Simulation summary

Al4Co5Cr (P4/mmm) | HSEsol | density of states within about 0.2 eV of the Fermi level 0.209 states/eV per atom | spin polarisation near the Fermi level 28.07 % | largest spin moment on one atom 1.669 μB
AgBO2 (C2/c), (001) surface plane, 9.5 Å thin film | r2SCAN+rVV10 | electron affinity 4.26 eV